First-principles data

[r2SCAN+D3(BJ)] monoclinic ordered InGaTe2.5Se0.5 (space group #8): density ρ = 5.787 g/cm3, average nearest-neighbor distance = 2.639 Å, a-axis lattice constant = 21.73 Å, b-axis lattice constant = 4.157 Å, c = 6.917 Å, conventional-cell β = 94.00 deg
[hybrid DFT (HSE06)] orthorhombic AgBiSeF2 (space group #63): density ρ = 6.477 g/cm3, average nearest-neighbor distance = 2.381 Å, a-axis lattice constant = 3.948 Å, b-axis lattice constant = 15.62 Å, c = 7.213 Å, mean nearest-neighbour (NN) distance of selenium for a coordination number of 2 = 2.462 Å
[r2SCAN+D3(BJ)] monoclinic ordered VSe1.25S0.75 (space group #8): density ρ = 4.890 g/cm3, average nearest-neighbor distance = 2.380 Å, a-axis lattice constant = 11.54 Å, b-axis lattice constant = 6.680 Å, c = 7.288 Å, conventional-cell β = 122.9 deg
[r2SCAN+D3(BJ)] monoclinic niobium sulfide NbS2 (space group #12): density ρ = 4.506 g/cm3, average nearest-neighbor distance = 2.472 Å, mean nearest-neighbour (NN) distance of niobium for a coordination number of 2 = 2.472 Å [observed: NbS2 (rhombohedral, R3m): density 4.4 g/cm³ (298 K)]
[DFT (r2SCAN)] rhombohedral intermetallic PdAl (space group #166): density ρ = 7.793 g/cm3, average nearest-neighbor distance = 2.640 Å, mean nearest-neighbour (NN) distance of palladium for a coordination number of 8 = 2.643 Å [observed: PdAl (rhombohedral, R-3): density 7.75 g/cm³ (298 K, X-ray density, X-ray diffraction)]
[DFT (r2SCAN)] hexagonal Zn2SbTe (space group #187): density ρ = 6.836 g/cm3, average nearest-neighbor distance = 2.842 Å, a-axis lattice constant = 3.898 Å, c = 7.018 Å, average distance from the Zn site to its 8 nearest neighbors = 3.017 Å
[DFT (r2SCAN)] trigonal titanium tungsten aluminum carbide Ti3W3Al2C4 (space group #164): density ρ = 8.838 g/cm3, average nearest-neighbor distance = 2.225 Å, a-axis lattice constant = 3.054 Å, c = 18.54 Å, W-site bond distance averaged over the first neighbor shell = 2.146 Å
[DFT (r2SCAN)] tetragonal YInO2S (space group #99): density ρ = 5.007 g/cm3, average nearest-neighbor distance = 2.225 Å, a-axis lattice constant = 3.875 Å, c = 5.913 Å, average distance from the In site to its 4 nearest neighbors = 2.147 Å
[DFT (r2SCAN)] tetragonal intermetallic SrCuZnGa2 (space group #119): density ρ = 6.059 g/cm3, average nearest-neighbor distance = 2.681 Å, a-axis lattice constant = 4.335 Å, c = 10.38 Å, average distance from the Cu site to its 4 nearest neighbors = 2.517 Å
[hybrid DFT (HSE06)] tetragonal lithium magnesium titanium selenide Li2MgTiSe4 (space group #82): density ρ = 3.348 g/cm3, average nearest-neighbor distance = 2.460 Å, a-axis lattice constant = 5.937 Å, c = 11.31 Å, average distance from the Ti site to its 4 nearest neighbors = 2.386 Å
[r2SCAN+D3(BJ)] Nb8Te3S (space group I4mm): density ρ = 7.708 g/cm3, average nearest-neighbor distance = 2.748 Å, a-axis lattice constant = 4.837 Å, c = 21.33 Å, mean nearest-neighbour (NN) distance of tellurium for a coordination number of 5 = 2.892 Å, mean nearest-neighbour (NN) distance of sulfur for a coordination number of 5 = 2.565 Å
[hybrid DFT (HSE06)] monoclinic magnesium gold indium selenide Mg2AuInSe4 (space group #8): density ρ = 5.181 g/cm3, average nearest-neighbor distance = 2.560 Å, a-axis lattice constant = 15.51 Å, b-axis lattice constant = 4.254 Å, c = 7.451 Å, conventional-cell β = 118.1 deg
[hybrid DFT (HSE06)] rhombohedral potassium nitride KN3 (space group #166): density ρ = 1.612 g/cm3, average nearest-neighbor distance = 1.600 Å, a-axis lattice constant = 4.222 Å, c = 16.24 Å, average distance from the K site to its 6 nearest neighbors = 2.879 Å [observed: KN3 (I4/mcm): density 2.038 g/cm³]
[DFT (r2SCAN)] tetragonal strontium nickel gold nitride Sr2NiAuN (space group #123): density ρ = 7.123 g/cm3, average nearest-neighbor distance = 2.439 Å, a-axis lattice constant = 5.381 Å, c = 3.582 Å, average distance from the Ni site to its 2 nearest neighbors = 1.791 Å
[DFT (r2SCAN)] orthorhombic intermetallic Ca2NiAuIn4 (space group #38): density ρ = 7.319 g/cm3, average nearest-neighbor distance = 2.785 Å, a-axis lattice constant = 7.682 Å, b-axis lattice constant = 4.418 Å, c = 10.63 Å, mean nearest-neighbour (NN) distance of nickel for a coordination number of 9 = 2.858 Å
[DFT (r2SCAN)] rhombohedral ordered CdS0.2Se0.6Te0.2 (space group #160): density ρ = 6.801 g/cm3, average nearest-neighbor distance = 2.834 Å, a-axis lattice constant = 4.033 Å, c = 49.84 Å, average distance from the Cd site to its 6 nearest neighbors = 2.862 Å